Simulation summary

Q: What does r²SCAN+SOC give for the (110) surface of CuSnSb (F-43m) (4.6 Å film)?
A: The surface energy is 0.41 J/m2.

Q: What does vdW-DF-cx give for the (101) surface of NiCu4 (I4/mmm) (9.9 Å film) (remark: doubtful: it includes the strain energy of another functional's geometry)?
A: The surface energy is 2.58 J/m2.

Q: What does HISS give for the (001) surface of ZrAg4 (Immm) (14.5 Å film) (remark: doubtful: it includes the strain energy of another functional's geometry)?
A: The surface energy is 0.82 J/m2.

Task: estimate the PET-MAD-S 1.6 (machine-learned potential) result for the (100) surface of Ca2IrPdZn (Imm2) (8.3 Å film).
Answer: surface energy 1.24 J/m2